SiHCl$_3$(ads) → SiHCl$_2$(ads) + Cl(ads) on Si-terminated RhSi(011) (MnP type, axes b < a < c); harmonic transition-state theory on rev-vdW-DF2 (remark: this method missed its lab check on barriers; the path may rise further; only an estimate, as no saddle converged); log10 of the forward rate coefficient in s⁻¹ at 200 °C: 10.7; log10 of the forward rate coefficient in s⁻¹ at 300 °C: 11.0; log10 of the forward rate coefficient in s⁻¹ at 400 °C: 11.2; log10(k$_{rev}$/s⁻¹) at 300 °C, per site at unit coverages: -1.6; log10 of the reactive sticking probability at 300 °C: -1.0
MnI → Mn + I (gas phase); B2GP-PLYP-D3(BJ)//ωB97X-D3(BJ) (remark: not checked against measurements; includes a large, rough spin-orbit shift); BDE(0 K): 2.19 eV
clean Co(0001), Cl atom (bonded to 3 Co of the surface; one of 2 alike) of reacted AlCl3 (split into AlCl (on Co) and 2 × Cl (on Co)), θ = 1.19 nm⁻²; r2SCAN+rVV10 (remark: other products may be lower); smallest r(Cl–Co) to a substrate atom: 2.31 angstrom; longest adsorbate–surface Cl–Co bond: 2.37 angstrom; vertical position with respect to the top non-H surface atom prior to adsorption: 1.9 angstrom
ScF3(100) at its fivefold site, reaction Sc* + 3 F* + Ga(NMe2)3(g) → Sc vacancy + ScF2(NMe2)(g) + GaF(NMe2)2(g) at a top Sc atom (originally bonded to 5 F), 1.62 nm² cell; HSE06-D3(BJ)//r2SCAN+rVV10 (remark: r2SCAN+rVV10 missed its lab check on which materials etch; the vacancy's form may be peculiar to r2SCAN+rVV10); energy of the overall reaction per atom removed: 6.31 eV
gaseous BF3(NHMe2); PBE0-D3(BJ); d(B-F), centre to ligand: 1.373 angstrom; d(B-N), centre to ligand: 1.656 angstrom; IAO net atomic charge on the central boron atom: 0.87 e; q(B) of the central atom from Bader analysis: 2.44 e
polar orthorhombic (Pca2_1) ZrO$_2$, Ca on 3.12% of cation sites, compensating O vacancies on 1.56% of O sites, uncompensated O vacancies on 3.12% of O sites, zero pressure, one Zr$_{31}$CaO$_{61}$ SQS; r2SCAN+rVV10 (remark: not checked against measurements); a-axis lattice parameter: 5.271 angstrom; unit-cell parameter b: 5.062 angstrom; unit-cell parameter c: 5.089 angstrom
bulk MgF2 in P42/mnm, etch reaction MgF2(s) + HCl(g) → MgFCl(g) + HF(g); ωB97M-V//r2SCAN+rVV10 (remark: only r2SCAN+rVV10 has a lab check's verdict); energy of the overall reaction per atom removed: 3.96 eV
C2H6 adsorbed on Si-terminated NbSi2(10-12); detailed balance with unit sticking on rev-vdW-DF2 (remark: this method missed its lab check on binding energies); log10 of the thermal desorption rate constant k$_{des}$ in s⁻¹ at 200 °C: 11.8; log10 of the thermal desorption rate constant k$_{des}$ in s⁻¹ at 300 °C: 12.1; log10 of the thermal desorption rate constant k$_{des}$ in s⁻¹ at 400 °C: 12.2
oxygen vacancy (V_O) close to the interface between amorphous HfO$_2$ and amorphous InGaZnO$_4$, 0.7 Å deep in the a-InGaZnO$_4$ layer measured from interface 1, bonded to 1 Hf, 1 In and 1 Zn; HSE (remark: one site in one model; a metastable level; the glass itself may hold the carrier; a nearby site is lower; a lower state of another sort isn't counted; this method missed its lab check); ε(+1/0) − E$_{VBM}$, a-InGaZnO$_4$: 2.15 eV; energy from the +1/0 transition level up to the amorphous InGaZnO$_4$ CBM: 0.47 eV; ε(+1/0) − E$_{VBM}$, a-HfO$_2$: 1.89 eV; energy from the +1/0 transition level up to the amorphous HfO$_2$ CBM: 3.66 eV
chain-C6(ad) → CCCCC(ad) + C(ad) on the Al termination of Al$_3$Ta(110), chain-C6: a chain of bare carbon atoms; RPBE//rev-vdW-DF2; intrinsic activation energy of the surface step, from the adsorbed reactant: 1.49 eV
amorphous In-Ga-Zn oxide (In:Ga:Zn = 3:2:1), Ga atom (neighbours O at 1.80, 1.83 and 1.90 Å; nearest metal In at 2.95 Å; 2.37 Å from the defect) with the most spin in its sphere at an O vacancy (charge +1; the missing O was bonded to 1 In, 1 Ga and 1 Zn; nearest metals Zn at 2.1 Å, In at 2.4 Å, Ga at 2.4 Å, Ga at 2.6 Å and Zn at 3.2 Å); HSE06 on r2SCAN geometries (remark: a learned potential made the glass; this form is never the stable one in HSE06); site-projected s spin magnetisation (PAW sphere): 0.066 electrons; α minus β p-electron population in the atom's PAW sphere: 0.093 electrons; d component of the site-projected spin magnetisation (PAW sphere): 0.015 electrons
3C-SiC in F$\bar{4}$3m, complex of a hydrogen interstitial and a silicon vacancy defect, 3C polytype, charge -1, spin 1, about C3v symmetry, nucleus: Si with 4 C at 1.83 to 1.91 Å, 1.83 Å from the atom with the most spin, mean of 6 alike; HSE (remark: the isotropic part lacks core polarization); ²⁹Si isotropic hyperfine coupling constant: 11.2 MHz; ²⁹Si dipolar hyperfine coupling T (A∥ = a$_{iso}$ + 2T): -0.45 MHz
Si-Si bond-breaking attack of HF$_2$⁻(aq) on the Si(SiH$_3$)$_2$(OH)-SiH$_3$ cluster model of silicon, microsolvated by 3 extra waters, 1 mol/L etchant, associative route; r2SCAN-D4/SMD//B3LYP-D4 (remark: this method missed its lab check); Gibbs free energy of the reactant complex relative to the separated reactants at 25 °C: 12.3 kJ mol⁻¹; G(TS1) − G(separated reactants) for Si–F formation at 25 °C: 53.7 kJ mol⁻¹; free energy of intermediate 1 (adduct) at 25 °C with respect to the separated reactants: 44.3 kJ mol⁻¹; free energy of intermediate 2, with the bond cleaved and a new group on the centre, relative to the isolated reactants at 25 °C: 60.4 kJ mol⁻¹; ΔG(TS3, 2 H transfers) vs. separated reactants at 25 °C: 61.4 kJ mol⁻¹; Gibbs energy ΔG of the post-reactive complex relative to the reactants at infinite separation (25 °C): -77.9 kJ mol⁻¹
β-WB in Cmcm; r2SCAN+SOC (remark: not checked against measurements); (ρ₀λ)_a, constant mean free path: 9.36 ×10⁻¹⁶ Ω m²; (ρ₀λ)_b, constant mean free path: 7.86 ×10⁻¹⁶ Ω m²; (ρ₀λ)_c, constant mean free path: 5.73 ×10⁻¹⁶ Ω m²; orientation-averaged ρ₀λ figure of merit in the constant-mean-free-path approximation: 7.34 ×10⁻¹⁶ Ω m²
pair of neutral Rh and Hf atoms in vacuum, state: lowest found, energy reference: free atoms; scalar-relativistic MP2 (remark: not checked against measurements; less sure, as one determinant describes the pair poorly); two-body interaction energy at 0.6 Å separation: 1888.2 eV
gas-phase ion-pair formation e⁻ + InMe2(NCO) → InMe(NCO)⁺ + CH3⁻ + e⁻; ωB97M-V//ωB97X-D3(BJ) (remark: not checked against measurements); thermochemical threshold at 0 K: 9.60 eV
amorphous Ga-Zn oxide (Ga:Zn = 1:1), H atom (neighbours Zn at 1.72 Å (which has 5 O), Zn at 1.81 Å (4 O); nearest O at 2.49 and 2.53 Å) with the most spin in its sphere at interstitial H (charge 0; as H on metal; nearest metals Zn at 1.7 Å, Zn at 1.8 Å, Ga at 3.2 Å, Ga at 3.3 Å and Ga at 3.3 Å); LAK on r2SCAN geometries (remark: a learned potential made the glass; the structure isn't a minimum in HSE06; this form is never the stable one in HSE06); isotropic hyperfine constant A$_{iso}$ of ¹H: 708 MHz; ¹H hyperfine coupling tensor principal component (smallest in magnitude): 706 MHz; ¹H hyperfine coupling tensor principal component (intermediate in magnitude): 708 MHz; A$_{max}$(¹H) (hyperfine principal value of largest magnitude): 712 MHz
wet-etch step in which HF in water breaks the Si-C bond of the SiC or SiCO model cluster Si(OH)$_3$-CH(SiH$_3$)$_2$, microsolvated by 3 extra waters, 1 mol/L etchant, associative route; LC-ωPBE-D3(BJ)/SMD//B3LYP-D4 (remark: this method missed its lab check); Gibbs free energy of the reactant complex relative to the separated reactants at 25 °C: 18.0 kJ mol⁻¹; G(TS1) − G(separated reactants) for Si–F formation at 25 °C: 60.7 kJ mol⁻¹; Gibbs free energy change for forming the intermediate adduct from the separated reactants at 25 °C: 54.4 kJ mol⁻¹; relative Gibbs energy of TS2 at 25 °C (Si-C cleavage and 2 H transfers, separated reactants = 0): 147.7 kJ mol⁻¹; Gibbs energy ΔG of the post-reactive complex relative to the reactants at infinite separation (25 °C): -71.1 kJ mol⁻¹
clean Cu(111), reaction Ru(tmm)(CO)3 → Ru(CO)3* + tmm* (Ru(tmm)(CO)3 = tricarbonyl(trimethylenemethane)ruthenium) at a full inhibitor layer of hexanethiol (bound by HexSH → C6H13S* + ½ H2; 6.1 per nm²), simulation cell cross-section 1.48 nm²; rev-vdW-DF2//r2SCAN+rVV10 (remark: not checked against measurements; from a constrained structure, not a true saddle; the inhibitors move aside, over an unknown barrier); transition-state energy relative to the separated reactants: 7.95 eV; activation barrier from the adsorbed state: 8.18 eV; shift of the transition-state energy by the inhibitor, inhibited less uninhibited surface, each at its best site: 7.95 eV
diamond cubic Si, aluminum at a substitutional site, defect charge -1, concentration 1e20 cm⁻³, carrier-phonon scattering not included; PBEsol (partly with r2SCAN force constants) + T-matrix and Boltzmann transport (remark: the same calculation in r2SCAN missed its lab check on dopants that give free carriers); κ$_{lat}$ at 300 K with boundary scattering (L = 20 nm): 13.7 W m⁻¹ K⁻¹; κ$_{lat}$ at 300 K with boundary scattering (L = 100 nm): 29.3 W m⁻¹ K⁻¹; κ$_{lat}$ at 300 K with boundary scattering (L = 1000 nm): 56.0 W m⁻¹ K⁻¹
Mo adatom on suspended graphene containing a divacancy (DV); HSE06+rVV10 on r2SCAN+rVV10 geometries (remark: the same calculation in r2SCAN+rVV10 missed its lab check); adsorption energy at the most stable site, relative to the isolated atom (positive = bound): 6.85 eV; E$_{TS}$ − E$_{free}$ atom for penetration through the sheet: -5.26 eV; ΔE$_{min}$ (ref. adatom on pristine sheet): -6.58 eV; energy relative to an adatom on the pristine sheet at the transition state for passing through: -4.99 eV
bare TiN(100) versus amorphous SiO$_2$ with 4.1 OH per nm², initial uptake of bis(cyclopentadienyl)dihydridomolybdenum with no inhibitor, partial pressure of the precursor: 10 Pa; transition-state theory on rev-vdW-DF2//r2SCAN+rVV10 (no better than guessing on published processes) (remark: this method missed its lab check on sticking probabilities; first steps on ideal surfaces, not a film's selectivity; one patch of a glass that a learned potential made; the limits are for a further step that takes 1 s or no time; the slab has a lower form; this approach missed its lab check on selectivity; uptake on SiO2 may be too high; uptake on TiN(100) may be too high); log₁₀ of uptake rate on TiN(100) over SiO$_2$ (lower limit, 150 °C): 4.5; log₁₀ of uptake rate on TiN(100) over SiO$_2$ (lower limit, 250 °C): 4.4; log₁₀ of uptake rate on TiN(100) over SiO$_2$ (lower limit, 350 °C): 4.3; upper limit of the common logarithm of the ratio of the uptake rate on the (100) surface of TiN to that on SiO$_2$ at 150 °C: 7.5; upper limit of the common logarithm of the ratio of the uptake rate on the (100) surface of TiN to that on SiO$_2$ at 250 °C: 6.8; upper limit of the common logarithm of the ratio of the uptake rate on the (100) surface of TiN to that on SiO$_2$ at 350 °C: 6.5
AlVNi$_2$ in Fm$\bar{3}$m, geometry optimized at the r²SCAN level; PBEsol + Boltzmann transport with a constant relaxation time (remark: the same calculation in r2SCAN missed its lab check on Hall coefficients for a constant mean free path; the lattice has imaginary phonons at 295 K in one or more functionals); ordinary Hall coefficient R$_0$ in the weak-field limit at 295 K (negative for electron-like carriers): 0.088 ×10⁻¹⁰ m³/C
Cl substituting for O in amorphous HfO$_2$ sandwiched between Pt(111) electrodes, d = 2.1 Å from the electrode's outermost plane, interface 1, 2 Hf + 1 Pt coordination, 9.9×10¹³ cm^-2; r²SCAN (remark: one site in one model; includes another atom's leaving its site; includes a wider rearrangement of the stack; not checked against measurements); ΔE$_f$ at the gate-electrode Fermi level, Cl$_2$ and O$_2$ molecules as references: 2.13 eV